| crystal | symmetry | case | theory | result |
|---|---|---|---|---|
| ZrTi3O8 | No. 10 | +3% (100) biaxial strain | PBE | lattice parameter a 4.532 Å; length of lattice vector b 3.147 Å; c 9.698 Å; ρ 4.355 g/cm³; average nearest-neighbour interatomic distance 1.995 Å; minimum first-shell distance around O 1.971 Å |
| FeNbAs2Cl2 | No. 187 | FM | PBE+D3(BJ) | net magnetization 0.04 μB per atom |